We ran PET-MAD-S 1.6 (machine-learned potential) on neutral V_P in rhombohedral Ga2NP (R3m, no. 160) (28-atom cell, from the pure elements) and found that its ΔE_f is 1.07 eV.

When trigonal ordered La3AgSi0.5Ge0.5S7 (P3, no. 143) is calculated with SCAN, the formation energy from the elements is -1.83 eV/atom.

We ran GGA-PBEsol on neutral V_Ta (site 1 of 2) in hexagonal ordered Ta0.8Nb0.2N (P-6m2, no. 187) (40-atom cell) and found that its average outward breathing displacement of the defect's nearest neighbours is 0.073 Å and its greatest distance moved by any host atom is 0.151 Å.

We ran GGA-PBE on the (100) facet of orthorhombic TiFeB2 (Pmn2_1, no. 31) (9.1 Å film) (remark: not the ground state) and found that its vacuum work function is 4.14 eV.

When neutral H_i in cubic MgO (Fm-3m, no. 225) (32-atom cell) is calculated with HSE06@PBE, the calculated HOMO-LUMO gap is 2.464 eV, the total spin moment m_s of the cell is 1 μ_B and the largest single-site spin moment (m_max) is 0.191 μ_B.

We ran GGA-PBE on monoclinic MnP2GeSe6 (C2, no. 5) and found that its electron effective mass is 1.32 mₑ.

We ran GGA-PBEsol on a sheet of Fe2AsCl (remark: doubtful) and found that its vacuum work function is 5.27 eV.

We ran GGA-PBE on wolframite-type ScTaO4 and found that its length of lattice vector a is 4.833 Å, its b lattice parameter is 5.749 Å, its length of lattice vector c is 5.147 Å, its mass density is 6.734 g cm⁻³, its ⟨d_NN⟩ is 1.965 Å and its lattice angle β of the conventional cell is 91.36 degrees.

When neutral V_Si (next to 2 Ge, 3 Si and 5 Ti) in monoclinic ordered TiGe0.5Si1.5 (C2, no. 5) (36-atom cell, from the pure elements) is calculated with r²SCAN (remark: doubtful: it includes the strain energy of another functional's geometry), the ΔE_f is 2.01 eV.

We ran GGA-PBEsol on tetragonal ordered GaP0.5Sb0.25As0.25 (I-4, no. 82) and found that its calculated Vickers hardness (empirical relation) is 6.639 GPa, its polycrystalline longitudinal sound velocity is 5.122 km/s, its shear sound speed (polycrystalline) is 2.985 km/s and its elastic Debye temperature θ_D is 348.6 K.

When the (001) surface of CrNb2CN2 (Immm) (18.4 Å film) is calculated with GGA-PBE, the density of states within about 0.2 eV of the Fermi energy is 0.450 states/eV per atom, the spin polarization near the Fermi level is 10.75 % and the largest single-site spin moment (m_max) is 2.329 μ_B.

We ran HSE06@PBE on orthorhombic Sr2PdO3 (Immm, no. 71) and found that its calculated energy gap is 1.94 eV.

We ran GGA-PBE on the (11-20) facet of rhombohedral IrCo (R-3m, no. 166) (5.2 Å film) and found that its calculated energy gap is 0.00 eV.

We ran GGA-PBE on a (0001) slab of Fe3Co2 (about 8 Å thick ({111} on the underlying cubic axes)) and found that its length of lattice vector a is 4.023 Å, its ⟨d_NN⟩ is 2.366 Å and its separation of the outermost nuclei along the surface normal is 7.011 Å.

We ran GGA-PBEsol on the (010) facet of monoclinic ordered Sb2Se1.5Te1.5 (C2/m, no. 12) (6.2 Å film) (remark: doubtful: the gap is so narrow that the bands may be crossed or inverted) and found that its calculated smallest direct gap is 0.030 eV.

When neutral V_P (site 2 of 2) in monoclinic Al3SbP2 (Cc, no. 9) (36-atom cell, from the pure elements) is calculated with r²SCAN, the ΔE_f is 4.43 eV.

When neutral Bi_Nb in rhombohedral Li2NbBiO6 (R3, no. 146) (40-atom cell, from the pure elements) is calculated with r²SCAN (remark: doubtful: it includes the strain energy of another functional's geometry), the ΔE_f is 6.94 eV.

We ran GGA-PBEsol on orthorhombic CsCuO (Cmcm, no. 63) and found that its calculated largest eigenvalue gap in the neighborhood of the Fermi level is 1.089 eV and its calculated HOMO-LUMO gap is 1.089 eV.

We ran RPBE on the (0001) facet of hexagonal Li2MgPb (P6_3/mmc, no. 194) (8.6 Å film) and found that its surface energy is 0.21 J/m^2.

When the (100) facet of orthorhombic ordered NiGe0.5Si0.5 (Pmn2_1, no. 31) (5.1 Å film) is calculated with RPBE, the vacuum work function is 4.37 eV.

We ran PBE0@PBE on the (001) facet of tetragonal ZrSnO4 (I4_1/amd, no. 141) (3.4 Å film) and found that its calculated energy gap is 2.33 eV.

We ran GGA-PBE on In substituting for Cu in CuCr2Se4 (I41/amd) (1 in 4) and found that its density of states within about 0.4 eV of the Fermi energy is 0.259 states/eV per atom, its spin polarization near the Fermi level is 71.11 %, its total spin moment m_s of the cell is 22.14 μ_B and its largest single-site spin moment (m_max) is 2.924 μ_B.

When the (010) surface of NbW3 (Cmmm) (4.5 Å film) is calculated with GGA-PBEsol (remark: doubtful), the density of states within about 0.2 eV of the Fermi energy is 1.062 states/eV per atom.

We ran GGA-PBEsol on In_Ge (site 2 of 2) in monoclinic ordered Hf0.5Zr0.5GeO4 (C2, no. 5) (1 in 4) (remark: doubtful: it relaxed to a cell whose proportions differ from the given one's by over 8%) and found that its substitution energy E_sub is 2.97 eV.

We ran GGA-PBEsol on trigonal ordered Mg0.5Zn0.5O (P3m1, no. 156) and found that its length of lattice vector a is 3.262 Å, its length of lattice vector c is 10.28 Å, its mass density is 4.268 g cm⁻³, its ⟨d_NN⟩ is 1.972 Å and its separation of the closest pair of atoms is 1.961 Å.

When the (110) facet of zincblende ScN (8.6 Å film) is calculated with HSE, the calculated smallest direct gap is 2.661 eV. In experiments on bulk ScN (rock-salt, Fm-3m), the smallest direct gap is 2.1 eV.

When the (11-20) facet of trigonal ordered Sc0.5In0.5N (P3m1, no. 156) (8.9 Å film) is calculated with r2SCAN+D3(BJ)-ATM, the ionization potential is 4.71 eV.

We ran r2SCANh on Li_Be in α-quartz BeF2 (P3_121, no. 152) (5.56% Li) and found that its calculated largest eigenvalue gap in the neighborhood of the Fermi level is 9.166 eV, its calculated HOMO-LUMO gap is 0.493 eV, its total spin moment m_s of the cell is 1 μ_B and its largest single-site spin moment (m_max) is 0.190 μ_B.

We ran GGA-PBE on Pb_Al (site 2 of 4) in monoclinic YGaAl4N6 (Cm, no. 8) (1 in 8) and found that its length of lattice vector a is 17.27 Å, its b lattice parameter is 3.294 Å, its length of lattice vector c is 5.307 Å, its average nearest-neighbor distance at the 4-coordinate dopant site is 2.319 Å and its relative variation of the volume per atom is 5.318 %.

When the (11-20) facet of hexagonal VSe (P6_3/mmc, no. 194) (3.6 Å film) is calculated with GGA-PBEsol (remark: not the ground state), the surface energy is 0.44 J/m^2.

When Cl_O (site 1 of 4) in rhombohedral Mg6CdO7 (R-3m, no. 166) (14.3% Cl) is calculated with r²SCAN, the length of lattice vector a is 3.155 Å, the length of lattice vector c is 59.39 Å, the average nearest-neighbor distance at the 6-coordinate dopant site is 2.816 Å and the relative variation of the volume per atom is 24.07 %.

We ran GGA-PBE on the (010) facet of monoclinic ordered YSc0.5In0.5N2 (Cm, no. 8) (8.4 Å film) and found that its calculated smallest direct gap is 0.822 eV.